Calculated properties

compound & symmetry & case & functional & remark & result & observed \\
\hline
monoclinic MgP4 & P21/c & - & PBEsol & - & calculated widest gap near the Fermi level 0.353 eV; calculated gap between filled and empty levels 0.353 eV & - \\
rhombohedral RbTlS & R3m & neutral thallium on the rubidium site, 36-atom cell & DD-r2SCANH & - & calculated widest gap near the Fermi level 2.865 eV; calculated gap between filled and empty levels 2.865 eV & - \\
monoclinic RbGeBr2I & P21/m & neutral iodine on the germanium site, 30-atom cell & DD-r2SCANH & doubtful & calculated widest gap near the Fermi level 2.111 eV & - \\
orthorhombic CsKCdSn & Amm2 & neutral tin vacancy defect (site 1 of 2), 32-atom cell & PBE0 & doubtful & calculated widest gap near the Fermi level 0.709 eV; calculated gap between filled and empty levels 0.709 eV & - \\
monoclinic Cd3Zn4O7 & Cm & - & r2SCANh & - & calculated widest gap near the Fermi level 0.969 eV; calculated gap between filled and empty levels 0.969 eV & - \\
monoclinic ScIn4Ga3N8 & Cm & - & HSE06 & - & calculated widest gap near the Fermi level 1.744 eV; calculated gap between filled and empty levels 1.744 eV & - \\
rhombohedral ordered Ga0.75Al0.25As & R3m & - & r2SCAN+D4 & - & calculated widest gap near the Fermi level 1.133 eV; calculated gap between filled and empty levels 1.133 eV & Ga0.75Al0.25As (alloy, F-43m): band gap = 1.81 eV (film, 300 K, direct, reflectivity) \\
half-Heusler TiPtGe & - & gold-on-titanium substitution, 1 in 8 & HSE06 & - & calculated widest gap near the Fermi level 1.005 eV; calculated gap between filled and empty levels 0.000 eV & - \\
monoclinic Ba3WO6 & C2/m & selenium-on-oxygen substitution (3-fold site), 1 in 24 & HISS & - & calculated widest gap near the Fermi level 3.983 eV; calculated gap between filled and empty levels 3.983 eV & - \\
tetragonal ScAgTe2 & P-421m & neutral tellurium vacancy defect, 32-atom cell & RS-DDH & - & calculated widest gap near the Fermi level 0.909 eV; calculated gap between filled and empty levels 0.909 eV & - \\
monoclinic MgCd2Zn4O7 & Cm & - & BEEF-vdW & - & calculated widest gap near the Fermi level 0.857 eV; calculated gap between filled and empty levels 0.857 eV & - \\
trigonal Ba7Sr4Ca & P-3m1 & yttrium-on-strontium substitution (site 1 of 2), 1 in 16 & B3LYP & doubtful & calculated widest gap near the Fermi level 0.496 eV; calculated gap between filled and empty levels 0.496 eV; net spin moment of the cell 3 μB; largest spin moment on one atom 0.299 μB & - \\
In6AlSb7 & P1 & Mg substituting for In (site 3 of 3), 1 in 12 & HSE06 & - & calculated widest gap near the Fermi level 0.646 eV; calculated gap between filled and empty levels 0.000 eV & - \\
cubic Ca2RuH6 & Fm-3m & lithium-on-calcium substitution, 1 in 8 & HSE06 & doubtful: the run may have ended in a false, metastable or unconverged electronic or spin state & calculated widest gap near the Fermi level 2.462 eV; calculated gap between filled and empty levels 0.725 eV & - \\
InGaAl4As6 & Pm & B substituting for Al (site 2 of 4), 1 in 16 & HSE06 & - & calculated widest gap near the Fermi level 1.793 eV; calculated gap between filled and empty levels 1.793 eV & - \\
pyrite-type GeN2 & - & fluorine-on-nitrogen substitution, 3.12% F & DD-PBE0+SOC & - & calculated widest gap near the Fermi level 3.381 eV; calculated gap between filled and empty levels 3.381 eV & - \\
cubic Mg6ZrO8 & Fm-3m & sulfur-on-oxygen substitution (5-fold site), 1 in 32 & HSE06 & - & calculated widest gap near the Fermi level 5.013 eV; calculated gap between filled and empty levels 5.013 eV & - \\
K3BiO4 & P-1 & - & HSE06 & - & calculated widest gap near the Fermi level 3.029 eV; calculated gap between filled and empty levels 3.029 eV & - \\
orthorhombic ordered AlAs0.75Sb0.25 & I212121 & neutral aluminum vacancy defect (next to 2 As and 2 Sb), 32-atom cell & r²SCAN & - & calculated widest gap near the Fermi level 0.912 eV; calculated gap between filled and empty levels 0.000 eV & - \\
monoclinic BaMoO4 & C2/c & - & r²SCAN & - & calculated widest gap near the Fermi level 4.462 eV; calculated gap between filled and empty levels 4.462 eV & BaMoO4 (scheelite, I41/a): optical gap = 4.5 eV (powder, ball-milled 5 h at 500 rpm, crystallite size 24 nm, UV-Vis absorption) \\
ilmenite-type ZnSiO3 & - & lead-on-zinc substitution, 1 in 14 & DD-RSH-CAM & - & calculated widest gap near the Fermi level 5.352 eV; calculated gap between filled and empty levels 5.352 eV & - \\
orthorhombic Sr3VN3 & Cmcm & - & HSE06 & - & calculated widest gap near the Fermi level 1.788 eV; calculated gap between filled and empty levels 1.788 eV & - \\
monoclinic CdHg2S3 & C2 & neutral mercury vacancy defect, 24-atom cell & HSE06+D3(BJ) & - & calculated widest gap near the Fermi level 2.050 eV; calculated gap between filled and empty levels 2.050 eV & - \\
monoclinic CaGe2O5 & - & sulfur-on-oxygen substitution (site 1 of 3), 1 in 20 & r2SCAN+rVV10 & - & calculated widest gap near the Fermi level 2.279 eV; calculated gap between filled and empty levels 2.279 eV & - \\
Mg2ZnN2 & C2/m & - & TASK & - & calculated widest gap near the Fermi level 1.759 eV; calculated gap between filled and empty levels 1.759 eV & - \\
orthorhombic BaTiO3 & C2221 & scandium-on-barium substitution (site 2 of 2), 1 in 6 & r2SCAN+D3(BJ)-ATM & - & calculated widest gap near the Fermi level 2.750 eV; calculated gap between filled and empty levels 0.000 eV & undoped BaTiO3 (perovskite, P4mm): band gap = 3.3 eV (approximate) \\
rhombohedral Ga6AlN7 & R3m & silicon-on-nitrogen substitution (site 1 of 7), 4.76% Si & HSE06 & doubtful: a missing or small moment may come from starting with too little spin, or none & calculated widest gap near the Fermi level 1.307 eV & - \\
tetragonal HgTl2F2 & I4/mmm & neutral interstitial thallium, 25-atom cell & r2SCAN-L & - & calculated widest gap near the Fermi level 1.148 eV; calculated gap between filled and empty levels 0.000 eV & - \\
rhombohedral YInSe3 & R3c & neutral yttrium vacancy defect, 30-atom cell & HSE06 & - & calculated widest gap near the Fermi level 1.036 eV; calculated gap between filled and empty levels 1.036 eV; net spin moment of the cell 1 μB; largest spin moment on one atom 0.313 μB & - \\
cubic Cs2InCrBr6 & Fm-3m & neutral oxygen in an interstitial position, 30-atom cell & DD-RSH-CAM & not the ground state & calculated widest gap near the Fermi level 2.760 eV; calculated gap between filled and empty levels 2.760 eV; net spin moment of the cell 11 μB; largest spin moment on one atom 3.714 μB & - \\
orthorhombic Ba2HfOS3 & Immm & - & HISS & - & calculated widest gap near the Fermi level 3.081 eV; calculated gap between filled and empty levels 3.081 eV & - \\
triclinic Cu2ZnSnS3Se & P1 & oxygen-on-sulfur substitution (site 2 of 3), 1 in 12 & HSE06 & - & calculated widest gap near the Fermi level 0.982 eV; calculated gap between filled and empty levels 0.982 eV & - \\